First-principles data

- MgNi2O3 [Immm], transition: Néel: r²SCAN fit to orders paramagnetic Curie temperature θp by total-energy mapping of magnetic orders -448 K